When a (001)-oriented Pt2Bi3Sb surface (#4) is calculated with r²SCAN, the surface energy is 0.65 J/m2.
We ran r²SCAN on the (103) surface of BaZnBi2 (I4/mmm) and found that its surface energy is 0.42 J/m2.
We ran HSE06 on LiGeSbTe3 (#8) and found that its calculated least direct gap is 0.39 eV and its calculated band gap with spin-orbit coupling is 0.11 eV.
We ran r²SCAN on AgCuCdSiTe4 (I-4) and found that its energy of formation is -0.23 eV/atom.
We ran r2SCAN+rVV10 on a (0001)-oriented MnGe2Te4 surface (#166) and found that its work function is 4.83 eV.
When PtAg6 (#166) is calculated with r²SCAN, the density is 11.73 g/cm³, the cohesive energy is 3.24 eV/atom and the states at Fermi level is 0.25 per eV per atom.
We ran HSE06 on CuIn3Sb2Te2 (P-4m2) and found that its calculated least direct gap is 0.51 eV, its density is 5.73 g/cm³ and its energy above competing phases is 9 meV/atom.
We ran HSE06 on MnPt2Se6 (#162) and found that its calculated band gap is 0.00 eV.
We ran r2SCAN+U on CaTiMo(PO4)3 (R3c) and found that its energy of formation is -2.77 eV/atom.
When a (100)-oriented half-Heusler MgNiBi surface (spin polarization neglected) is calculated with r²SCAN, the surface energy is 1.05 J/m2.
When Ca7TeBr12 (R-3) is calculated with r2SCAN+rVV10, the density is 3.36 g/cm³, the energy above competing phases is 28 meV/atom and the cohesive energy is 4.02 eV/atom.
When PrGaO3 (Pnma) is calculated with r2SCAN+rVV10, the energy of formation is -2.98 eV/atom.
We ran r²SCAN on a (102)-oriented Ta4NiB surface (#125) (spin polarization neglected) and found that its surface energy is 3.03 J/m2.
When a (110)-oriented CuCdAlS3 surface (#20) is calculated with HSE06, as a correction to r2SCAN+rVV10, the ionisation energy by HSE06 is 5.83 eV and the electron affinity by HSE06 at the most stable face is 3.35 eV.
When the (010) surface of Cs2PbTe3 (C2/m) is calculated with r2SCAN+rVV10, the surface energy is 0.22 J/m2.
When EuRh2B2N (#139) is calculated with r²SCAN, the largest atomic moment is 6.56 μB, the magnetisation is 1.06 T, the size of the spin polarisation at Fermi level is 70 % and the lead of parallel spins over the best other order is 17 meV per magnetic atom.
When a (0001)-oriented Na2AgP surface (#194) is calculated with r²SCAN, the work function is 1.44 eV.
We ran r2SCAN+rVV10 on NiTiTe2 (Pmna) and found that its density is 6.62 g/cm³, its energy above competing phases is -29 meV/atom, its cohesive energy is 4.38 eV/atom and its states at Fermi level is 0.23 per eV per atom.
When monoclinic InVO4 (#12) is calculated with r²SCAN, the net moment is 0.00 μB/atom.
We ran r²SCAN on MnFe5Ge3 (P-31m) and found that its bulk modulus is 122 GPa.
When Ba8La15SbO32 (R-3m) is calculated with HSE06, the density is 5.57 g/cm³ and the energy above competing phases is 43 meV/atom.
We ran r²SCAN on a (10-10)-oriented YPt2Sn surface (#194) and found that its surface energy is 1.43 J/m2.
When Ca2MoO5 (P1) is calculated with HSE06, the volume is 14.4 Å³/atom.
We ran r²SCAN on a (110)-oriented Eu3InN surface (#221) and found that its work function is 2.28 eV.